Ni5SiBi (space group P4/mmm)
functional: r²SCAN
colour CIELAB (L*): 79
colour CIELAB (a*): 1
colour CIELAB (b*): 7
colour CIELAB (C*): 8

BaHf₄Se₈ (space group R-3m)
functional: r2SCAN+rVV10
colour CIELAB (L*): 62
colour CIELAB (a*): -10
colour CIELAB (b*): -3
colour CIELAB (C*): 10

SrPtBi (space group I4₁md)
functional: r2SCAN+rVV10
colour CIELAB (L*): 70
colour CIELAB (a*): 4
colour CIELAB (b*): 3
colour CIELAB (C*): 5

Y₂Cu₄Ga₃Al (space group P-4m2)
functional: r²SCAN
colour CIELAB (L*): 75
colour CIELAB (a*): 16
colour CIELAB (b*): 8
colour CIELAB (C*): 18

Sr2BiS4 (space group Pbam)
functional: r2SCAN+rVV10
colour CIELAB (L*): 46
colour CIELAB (a*): -4
colour CIELAB (b*): -10
colour CIELAB (C*): 11

Y₅Cu₂Bi (space group I4/mcm)
functional: r²SCAN
colour CIELAB (L*): 72
colour CIELAB (a*): 8
colour CIELAB (b*): 12
colour CIELAB (C*): 14

NaCl-type CdSe
functional: r²SCAN
colour CIELAB (L*): 65
colour CIELAB (a*): -2
colour CIELAB (b*): -2
colour CIELAB (C*): 3

Ca₃Pd₅Ga₂ (space group P4/mbm)
functional: r²SCAN
colour CIELAB (L*): 85
colour CIELAB (a*): -5
colour CIELAB (b*): 15
colour CIELAB (C*): 15